First-principles data

HSE06 gives N on O's site next to P on Si's site in ZrSiO4 [I41/amd] (charge +1, spin 1/2, about Cs symmetry, nucleus: Zr with 7 O at 2.09 to 2.30 Å and 1 N at 2.26 Å, 2.26 Å from the atom with the most spin) (remark: the isotropic part lacks core polarization) a ⁹¹Zr dipolar hyperfine term T (A∥ = a_iso + 2T) of 0.96 MHz.
HSE06 predicts that the nitrogen-nitrogen pair (N_O–N_O) in ordered Hf0.5Zr0.5O2 [Pc] (polar orthorhombic phase, Hf and Zr in alternate (001) planes, charge +1, spin 1/2, on the O site with 1 Hf and 2 Zr at a mean 2.11 Å and the O site with 1 Hf and 2 Zr at a mean 2.11 Å, about C1 symmetry, nucleus: Zr with 5 O at 2.05 to 2.22 Å and 2 N at 2.06 to 2.20 Å, 2.06 Å from the atom with the most spin) (remark: the isotropic part lacks core polarization) has a ⁹¹Zr dipolar hyperfine term T (A∥ = a_iso + 2T) of -1.73 MHz.
DD-PBE0 on HSE06 geometries gives S on O's site in monoclinic ZrO2 [P21/c] (charge +3, spin 1/2, on the O site with 3 Zr at a mean 2.09 Å, about C1 symmetry, nucleus: Zr with 7 O at 2.02 to 2.38 Å, 3.46 Å from the atom with the most spin) (remark: this charge is never the stable one; the isotropic part lacks core polarization) a ⁹¹Zr dipolar hyperfine term T (A∥ = a_iso + 2T) of -1.81 MHz.
DD-PBE0 on HSE06 geometries predicts that the nitrogen-zirconium pair (N_O–Zr_Si) in low quartz (SiO2) (charge +2, spin 1/2, about C1 symmetry, nucleus: Zr with 6 O at 1.87 to 2.89 Å and 1 N at 2.17 Å, part of the defect, 2.17 Å from the atom with the most spin) (remark: the isotropic part lacks core polarization) has a ⁹¹Zr dipolar hyperfine term T (A∥ = a_iso + 2T) of -1.94 MHz.